Simulation summary

Q: What does r2SCAN on r2SCAN+rVV10 geometries give for an m-HfO2 (-111) slab in vacuum (P21/c, 6 cation layers) (2 H2O per face per 44 Å² cell, with 2 Al substituting Hf and 1 O vacancy in the same cell, dopants in the central layers) (remark: not checked against measurements)?
A: The E_sol (α-Al2O3 and m-HfO2 references) is 1.493 eV per Al.